{"formula": "F-43m YPtSb(110) on P63/mmc LaSeF(10-12)", "xc": "r2SCAN+rVV10", "interface separation energy [J/m^2]": 1.03, "closest atomic contact across the interface [Å]": 2.19, "interface dipole potential [eV]": 0.35}
{"formula": "crystalline CdPt on amorphous HfO2", "xc": "r2SCAN with HSE06 band edges", "remark": "a learned potential made the glass; doubtful", "p-type barrier height [eV]": 3.32}
{"formula": "Zr0.9Ta0.1O2.05/GaN insulator-semiconductor interface", "xc": "dielectric-dependent PBE0", "remark": "a learned potential made the glass", "computed band gap of the dielectric [eV]": 5.446}
{"formula": "Pbam Bi2Al4O9(010) on F-43m GaP(110)", "xc": "r2SCAN+rVV10 with HSE06 band edges", "valence band offset of Bi2Al4O9 with respect to GaP [eV]": -1.98, "conduction band offset of Bi2Al4O9 with respect to GaP [eV]": -0.33}